Simulation summary

Within HSE06-D3(BJ)//r2SCAN+rVV10, the reaction AlH* + F* + H2(g) → AlH2* + HF(g) at a top Al atom (originally bonded to 6 F) on α-AlF3(01-12) at its sixfold site (1.92 nm² cell) (remark: not checked against measurements) is found to have a ligand-uptake reaction energy of 2.08 eV.
Within HSE06-D3(BJ)//r2SCAN+rVV10, the reaction HfH* + F* + H2(g) → HfH2* + HF(g) at the added Hf atom (originally bonded to 6 F) on HfF4(100) with one added HfF4 unit (1.52 nm² cell) (remark: not checked against measurements) is found to have a ligand-uptake reaction energy of 1.95 eV.
The reaction Hf(OCH3)* + F* + CH3OH(g) → Hf(OCH3)2* + HF(g) at a top Hf atom (originally bonded to 6 F; already out on the surface, 6.3 Å from its lattice site) on fluorinated m-HfO2(-111) with 18.3 F/nm² (in a rebuilt form of the surface, 1.31 nm² cell) was studied in ωB97M-V//r2SCAN+rVV10 (remark: not checked against measurements; includes a rearrangement of the surface; the surface has many rebuilt forms, and lower ones may exist; the surface is metastable, as it has a lower form), where its ligand-uptake reaction energy equals 0.14 eV.
The reaction Zr* + F* + iPrOH(g) → Zr(OiPr)* + HF(g) at a top Zr atom (originally bonded to 6 F) on (100) surface of β-ZrF4 (1.54 nm² cell) was studied in ωB97M-V//r2SCAN+rVV10 (remark: not checked against measurements), where its ligand-uptake reaction energy equals -0.20 eV.
Within ωB97M-V//r2SCAN+rVV10, the reaction Si(acnac)2* + Hacnac(g) → Si(acnac)3* + H* (on O) (acnac = 4-iminopent-2-en-2-olate) at a top Si atom (originally bonded to 4 O) on a-SiO2 with free OH at 1.4 per nm² (1.45 nm² cell) (remark: not checked against measurements; a state is an ion pair, not a neutral adsorbed molecule; a state may be metastable; another Si also takes a fifth neighbour, which the equation doesn't show; crowded by its periodic images; one patch of a glass that a learned potential made; the site is in a strained three-membered ring; the surface is metastable, as it has a lower form) is found to have a ligand-uptake reaction energy of -1.60 eV.
The reaction Co* + DME(g) → Co(DME)* (DME = 1,2-dimethoxyethane) at the added Co atom (originally bonded to 4 Cl) on CoCl2(10-14) with a single CoCl2 unit added (1.49 nm² cell) was studied in r2SCAN+rVV10 (remark: not checked against measurements), where its ligand-uptake reaction energy equals -1.88 eV.
The reaction Ga(NMe2)* + F* + Ga(NMe2)3(g) → Ga(NMe2)2* + GaF(NMe2)2(g) at the added Ga atom (originally bonded to 6 F) on GaF3(01-12) with one added GaF3 unit (2.01 nm² cell) was studied in HSE06-D3(BJ)//r2SCAN+rVV10 (remark: not checked against measurements; a state may be metastable), where its ligand-uptake reaction energy equals -0.99 eV.
Within r2SCAN+rVV10, the reaction Sc* + DME(g) → Sc(DME)* (DME = 1,2-dimethoxyethane) at a top Sc atom (originally bonded to 5 F) on ScF3(100) at its fivefold site (1.62 nm² cell) (remark: not checked against measurements; includes a rearrangement of the surface) is found to have a ligand-uptake reaction energy of -2.21 eV.
Within rev-vdW-DF2//r2SCAN+rVV10, the reaction Al* + PEt3(g) → Al(PEt3)* at a top Al atom (originally bonded to 3 F and 3 O) on fluorine-passivated α-Al2O3(0001) with 10.2 fluorine atoms per nm² (in a rebuilt form of the surface, 1.37 nm² cell) (remark: not checked against measurements; the surface has many rebuilt forms, and lower ones may exist) is found to have a ligand-uptake reaction energy of -2.07 eV.